We ran PBEsol ΔSCF on HSE06 geometries on an N atom (bonded to 1 N at 1.52 Å, 2 Si at 1.90 to 1.92 Å and 1 Ga at 2.14 Å; 0.0 Å from the defect's centre; 1.4 Å into the amorphous Si3N4 from the interface at the Ga face (0001) of GaN) at an N dangling bond (backed by two Si and one Ga) (charge +1; 1.4 Å into the amorphous Si3N4 from the interface at the Ga face (0001) of GaN) in a stack of Si₃N₄ on polar-face GaN (remark: atoms' shifts narrowly missed their lab check; one small model of the interface; includes this model's interface dipole) and found that its N 1s XPS peak shift towards higher binding energy from the mean peak position inside defect-free GaN is 2.47 eV, its nitrogen 1s chemical shift excluding final-state screening, referred to the average photoemission line inside the GaN without the defect is 2.16 eV and its screening part of ΔBE(N 1s) vs. avg. BE inside defect-free GaN is 0.31 eV.
We ran LAK on r²SCAN geometries on an O atom (bonded to 2 In and 2 Zn; 2.84 Å from the defect) at an O vacancy holding two H (charge +2; as one H on metal and a hydroxyl; the missing O was bonded to 3 In and 1 Zn; nearest metals In at 2.1 Å, In at 2.1 Å, Zn at 2.5 Å, In at 2.6 Å and Zn at 3.2 Å) in amorphous In-Ga-Zn-O (In:Ga:Zn = 2:1:3) (remark: such values missed their lab check; a learned potential made the glass) and found that its ¹⁷O quadrupolar coupling constant C_Q is 1.64 MHz.
We ran optB88-vdW//rev-vdW-DF2 on N(CH₃)₂-precovered Mo(321) (3.6 N(CH₃)₂ per nm²) with adsorbed Al(CH₃)₃ (1.11 nm² cell) (remark: a rough estimate, and no saddle) and found that its energy required to push the molecule through the adsorbed layer, relative to the gas is 0.43 eV.
We ran binary-encounter-Bethe (BEB) theory on G0W0 levels//ωB97X-D3(BJ) on gaseous GeF4(PMe3) (name: tetrafluoro(trimethylphosphine)germanium) (remark: not checked against measurements) and found that its electron-impact ionisation rate coefficient for Maxwellian electrons at kT = 2 eV is 1.4e-16 m³/s, its electron-impact ionisation rate coefficient for Maxwellian electrons at kT = 3 eV is 1.7e-15 m³/s, its electron-impact ionisation rate coefficient for Maxwellian electrons at kT = 5 eV is 1.6e-14 m³/s and its electron-impact ionisation rate coefficient for Maxwellian electrons at kT = 10 eV is 1e-13 m³/s.
We ran ωB97X-D3(BJ) on the reactant complex of the gas-phase ligand exchange Sc(acac)3 + BH3 → ScH(acac)2 + BH2OC(CH3)(CHC(CH3)(O)) (singlet; acac: acetylacetonate) and found that its S − S(separated reactants) at 298 K and 1 bar is -143.9 J/(mol K), its C···B separation in the additional bonding contact between the reactants is 1.81 Å, its C-B MBO (additional reactant–reactant bond) is 0.59 and its total Hirshfeld charge of the reactant 1 fragment is 0.39 e.
When Si on B's site next to a vacancy of B in BN (F-43m) (charge -1, spin 1/2, about Cs symmetry, nucleus: N with 3 B at 1.52 Å, with the most spin) is calculated with r²SCAN on HSE06 geometries (remark: in a test radical the isotropic part was over 25% off the all-electron value), the isotropic part of the nitrogen-14 hyperfine tensor is 71.1 MHz and the nitrogen-14 anisotropic hyperfine parameter (A∥ − a)/2 is 36.2 MHz.
We ran binary-encounter-Bethe (BEB) theory on G0W0 levels//ωB97X-D3(BJ) on gaseous GeF2 (name: difluorogermylene) (remark: not checked against measurements) and found that its total electron impact ionisation cross-section at 12 eV is 0.00832 Å², its total electron impact ionisation cross-section at 15 eV is 0.256 Å², its total electron impact ionisation cross-section at 20 eV is 1.25 Å², its total electron impact ionisation cross-section at 30 eV is 2.94 Å², its total electron impact ionisation cross-section at 50 eV is 4.56 Å² and its total electron impact ionisation cross-section at 70 eV is 5.16 Å².
When an antiparallel bilayer of H-WTe2 on ZrS2 sliding from AbC AcA to AbC BaB stacking (sites lettered from the bottom, anions in capitals, strained to a common lattice) is calculated with LDA (remark: not checked against measurements; rough, as the gap is nearly or fully closed; the LDA lacks long-range dispersion), the interlayer binding energy (in AbC AcA stacking) is 16.77 meV/Å².
When non-polar orthorhombic (Pbcn) Hf0.5Zr0.5O2 with Se on 6.25% of the anion sites (stress-free, one quasi-random Hf16Zr16O60Se4 cell) is calculated with r²SCAN+rVV10 (remark: not checked against measurements), the total energy relative to the ferroelectric orthorhombic phase (Pca21) is 5.4 meV per formula unit.
When an O atom (bonded to 2 In and 2 Zn at 1.97 to 2.27 Å) in amorphous oxide of In and Zn in the atomic ratio 1:1 (defect-free, quenched sample 6) is calculated with r²SCAN (remark: such values missed their lab check; a learned potential made the glass), the ¹⁷O quadrupolar coupling constant C_Q is 3.88 MHz and the quadrupole asymmetry parameter η is 0.76.
We ran PBEsol on r²SCAN geometries on Ge diffusion by exchange with a vacancy in orthorhombic nickel silicide (Ni₂Si) (Pnma, no. 62) (on Ni's site, paired with a vacancy of Ni, axes b < a < c) (remark: not checked against measurements; activation energies built on it missed their lab check) and found that its diffusion barrier along [010] is 1.19 eV, its upper-bound activation energy for migration in three dimensions is 1.37 eV and its energy of the highest solute–vacancy exchange transition state above the lowest-energy solute–vacancy pair is 1.19 eV.
We ran PBE0-D3(BJ)//ωB97X-D3(BJ) on the gas-phase dissociative electron attachment e⁻ + LaCl2(OtBu) → LaCl2 + OtBu⁻ (remark: not checked against measurements) and found that its minimum energy thermochemically required for the reaction at 0 K is 3.24 eV.
When an ordered alloy with O substituting for 1 of 8 N atoms in aluminum nitride (AlN) (P6₃mc, no. 186) (wurtzite structure, neutral Al8N7O cell of symmetry Cm, in shear on (10-10) along [-12-10], other stresses relaxed) is calculated with RPBE (remark: not checked against measurements; the structure may change to another form before the highest stress; may be of another magnetic state; the cell distorts with no load, and only one orientation of that was followed; earlier instabilities weren't tested), the γ_eng at τ_peak is 24.1 % and the relative change in theoretical shear strength compared with the undoped material is -11.7 %.
We ran rev-vdW-DF2 on gaseous NbC13H31O5 in the saturated vapor over solid Nb2(OiPr)8(OMe)2 (molecular crystal, space group P-1, 1 formula unit per primitive cell, hypothetical packing copied from the Ta analogue) (remark: this method missed its lab check on differences between like compounds; melting and decomposition are ignored; this method overstates metal-organics' vapor pressures, on average over tenfold; a very soft mode may overstate the entropy and pressure; this functional's sublimation energies depend on the pseudopotentials) and found that its mol. frac. at temp. where VP is 1 Torr is 1.
We ran r²SCAN+rVV10 on the reaction O-VOCl2* + H → O-VOCl* + HCl (ligand's removal by a hydrogen atom; following O-H* + VOCl3 → O-VOCl2* + HCl; the grafted V is bonded to one O of the surface) on α-cristobalite SiO₂(101) terminated by 4.9 non-geminal single silanol groups per nm² (1.63 nm² cell) (remark: not checked against measurements) and found that its adsorption energy before reaction, E(adsorbed) − E(separated) is -0.04 eV, its reaction energy from separated reactants to separated products is -1.41 eV, its E(adsorbed products) − E(separated reactants), before desorption is -1.80 eV and its desorption energy of the gaseous product is 0.39 eV.
When Bi on Ir's site in IrO2 (P42/mnm) is calculated with PBEsol on r²SCAN geometries (remark: not checked against measurements), the Bi impurity formation energy, referenced to bulk Bi and bulk Ir is 0.82 eV.
When In-substituted Pbca HfO₂ (antipolar orthorhombic), In/(all cations) = 6.25%, compensating O vacancy site fraction = 1.56% (clamped to the polar phase's (111) plane at -2% biaxial strain, in its own lowest orientation, one quasi-random Hf30In2O63 cell) is calculated with r²SCAN+rVV10, the cell volume divided by the number of cation sites is 32.29 Å3 and the in-plane film stress, averaged over the two in-plane directions (tensile > 0) is -8.6 GPa.
We ran HSE06 on r²SCAN geometries on an H atom (neighbours Ga at 1.53 Å (which has 3 O); nearest O at 2.65 and 2.73 Å) at an O vacancy holding one H (charge -1; as H on metal; the missing O was bonded to 3 Ga; nearest metals Ga at 1.9 Å, Ga at 1.9 Å, Ga at 2.0 Å, Ga at 2.6 Å and Ga at 3.2 Å) in amorphous Ga2O3 (remark: such values missed their lab check, which had only other elements; a learned potential made the glass; metals trap two of the electrons) and found that its ²H quadrupole coupling constant C_Q is 0.091 MHz and its quadrupole asymmetry parameter η is 0.05.
When one Al adatom on the Cu(100) surface biaxially compressed by 3% is calculated with transition-state theory on RPBE with r²SCAN+rVV10's prefactor (remark: not checked against measurements; the prefactor is assumed, and may be tenfold off), the atomic exchange rate per path, adatom with surface atom, at 25 °C is 72 s⁻¹, the atomic exchange rate per path, adatom with surface atom, at 100 °C is 11000 s⁻¹, the atomic exchange rate per path, adatom with surface atom, at 250 °C is 3.7e+06 s⁻¹ and the atomic exchange rate per path, adatom with surface atom, at 400 °C is 9.1e+07 s⁻¹.
We ran RPBE//rev-vdW-DF2 on the reaction Si3H8* → SiH3SiHSiH3* + H* on Ru/Si-terminated CsCl-type RuSi(110) precovered with 6.2 CO per nm² (0.97 nm² cell) (remark: the barrier may be too high, as the path starts above the reactants' lowest state) and found that its transition-state energy referenced to the vapor-phase reactant is 1.38 eV and its ΔE_a,app (covered − clean), with gas-phase reference states is 3.03 eV.
When Ge(100)-(2×1):H (one H on each dimer atom) with 0.8 H per nm² replaced by Cl (1.28 nm² cell) is calculated with r²SCAN+rVV10 (remark: this method missed its lab check on level shifts), the valence band edge of the top half of the slab, referenced to the vacuum level is -5.22 eV and the LUMO level of the upper half of the slab relative to vacuum is -3.83 eV.
We ran RPBE//r²SCAN+rVV10 on the reaction O-H* + Ta(NMe2)5 → O-Ta(NMe2)4* + HNMe2 (first ligand exchange) on hydroxylated wurtzite-structure ZnO(101̄0) slab with 3.0 on-top OH, 3.0 bridging OH and 3.0 H₂O per nm² (1.34 nm² cell) (remark: not checked against measurements) and found that its adsorption energy before reaction, E(adsorbed) − E(separated) is 1.57 eV, its reaction energy from separated reactants to separated products is 0.66 eV, its E(separated products, best site found) − E(separated reactants) is -0.06 eV, its E(adsorbed products) − E(separated reactants), before desorption is 1.28 eV and its desorption energy of the gaseous product is -0.62 eV.
We ran HISS on N on C's site with added H near the interface of nitrided SiO2 on the polar faces of 4H-SiC (3.8 Å into the 4H-SiC from interface 1, the Si face, (0001), of 4H-SiC against nitrided SiO2) (remark: one site in one model; its depth differs with its charge; the same calculation in HSE06 missed its lab check) and found that its E_t − E_v (+2/0), 4H-SiC is 1.83 eV.
We ran r²SCAN on ZrC (Fm-3m) (in shear on (111) along [11-2], other stresses relaxed) (remark: past the first instability in r2SCAN) and found that its d(Zr–C) of the most stretched bond at shear strain γ = 38.5% is 2.690 Å, its d(Zr–C) of the most stretched bond at shear strain γ = 42% is 2.731 Å, its d(Zr–C) of the most stretched bond at shear strain γ = 45.5% is 2.773 Å, its d(Zr–C) of the most stretched bond at shear strain γ = 49% is 2.817 Å and its d(Zr–C) of the most stretched bond at shear strain γ = 52.5% is 2.861 Å.
We ran ωB97M-V//r²SCAN+rVV10 on the ligand transfer F* + Al(C2H5)3 → C2H5* + AlF(C2H5)2, which hands C2H5 to a top Al atom (originally bonded to 2 O and 2 F) on α-Al₂O₃(0001) slab with a fluorinated surface holding 10.2 F per nm² (1.37 nm² cell) (remark: not checked against measurements; the starting site has a lower form) and found that its E_ads of the reactant prior to reaction (more negative = stronger binding) is -1.52 eV, its reaction energy from the separated reactants to the separated products is -0.55 eV, its energy of the adsorbed products relative to the separated reactants, before desorption is -1.78 eV and its product desorption energy is 1.23 eV.
We ran PBEsol on r²SCAN geometries on interstitial Ni in amorphous HfSiO₄ (charge +1, Fermi level at mid-gap, mean over cells' lowest sites) (remark: not checked against measurements; a learned potential made the glass) and found that its E_sol vs. bulk Ni is 1.57 eV and its E_sol vs. isolated Ni atom is -3.89 eV.
When thermal ALD of ZrAl3 on Al-terminated D023-ZrAl3(110) from Zr(N(CH3)2)4, then Al(CH3CH(CH2)CH3)3 (doses: 10 Pa for 2 s then 100 Pa for 10 s, with 5 s purges) is calculated with a mean-field microkinetic model on rev-vdW-DF2 (worse than guessing on published processes) (remark: this model missed its lab check; growth from the precursor alone may be false; the model has no sink for the precursor's carbon, so any that stays limits growth; saturation is unsure, as dense layers rebuild the surface; the cycles deposit an excess of the co-reactant's metal, off the film's composition, with solid AlN favoured; the amount may depend on the film's assumed reach; the co-reactant alone keeps depositing its own metal; the precursor alone deposits more if its residues can form a compound), the net GPC (Al, 400 °C) is 310000 atoms/nm² and the net GPC (Zr, 400 °C) is 12 atoms/nm².
We ran HISS on a defect pair of a C-on-O substitution and the H interstitial in hafnium zirconium oxide (HfZrO₄) (Pc, no. 7) (on the O site with 2 Hf + 2 Zr neighbours at a mean 2.19 Å, net spin 1 μB at charge -2 and 0 μB at charge -3, in a metastable form at charge -2) (remark: one charge is never the lowest (negative U); such values missed their lab check) and found that its emission FWHM at 0 K for electron capture in charge state -2 is 0.52 eV.
When a vacancy on the As sublattice of ZB GaAs (charge +1) is calculated with HSE06 (partly with r²SCAN force constants) + T-matrix (remark: not checked against measurements; the defect's scattering is probably a little low; a charged defect's resonance can depend on the cell's size; a lower structure may have been missed; this charge state may not be the stable one), the minimum resonant phonon-scattering frequency, sharp or broad, from the phase shifts δ(ω) is 1.6 THz.
We ran harmonic transition-state theory on optB88-vdW//rev-vdW-DF2 on SiH₃CH₃* → SiH₂CH₃* + H* on Si-terminated PtSi(011) (b < a < c) with 5.1 F nm⁻² preadsorbed (1.58 nm² cell) (remark: the same calculation in rev-vdW-DF2 missed its lab check on clean surfaces' barriers; any barrier to entering the layer is left out) and found that its log10 of the probability of reaction per impinging gas molecule at 300 °C, provided the layer does not block it is -3.7.
We ran r²SCAN+rVV10 on the reaction Se-Se + H2 → Se-H + H-Se of one molecule with one Se-Se bond in As₂Se₃ in the amorphous state (at one 2.36 Å bond picked as typical, with the attacked Se bonded to 1 Se and 1 As, and the leaving Se to 1 Se and 1 As at an angle of 108° to the bond) (remark: this method missed its lab check on reaction energies; a learned potential made the glass) and found that its ΔE_r with respect to the isolated gas molecule and the empty glass host (exothermic if < 0) is 0.15 eV.
When a vacancy of O in ceria (CeO2) (Fm-3m) (net spin 0 μB at charge +2 and 1 μB at charge +1) is calculated with r²SCAN (remark: depends on the cell's size; this method missed its lab check), the (+/2+) CTL above the VBM is 2.16 eV and the (+/2+) CTL below the CBM is 0.07 eV.